Calculated properties

An In atom (neighbours O at 2.05, 2.09, 2.13, 2.15 and 2.16 Å; nearest metal Zn at 3.03 Å; 2.49 Å from the defect) at an O vacancy holding one H (charge 0; as H on metal; the missing O was bonded to 1 In and 2 Ga; nearest metals Ga at 1.8 Å, Ga at 2.0 Å, In at 2.5 Å, In at 2.6 Å and Ga at 3.5 Å) in non-crystalline In–Ga–Zn oxide with [In]:[Ga]:[Zn] = 2:3:1 was studied in r²SCAN (remark: a learned potential made the glass; it may ionize in a larger cell; this form is never the stable one in HSE06), where its integrated s spin density within the atom's PAW sphere equals 0.005 electrons, its p-orbital spin population in the atom's PAW sphere equals 0.001 electrons and its d contribution to the atomic spin moment inside the PAW sphere equals 0.000 electrons.